We ran AM05 on Cd3Zn2Se2Te3 (No. 160) and found that its volume is 30.0 Å³/atom.